Q: What does RPBE//r²SCAN+rVV10 give for the reaction C5H5* → C5H4* + H* (ligand's decomposition on a metal; following CpH → C5H5* + H) on clean (110) surface of Ta (lateral cell area of 1.23 nm²)?
A: The activation barrier is 0.87 eV and the reverse barrier is 1.23 eV.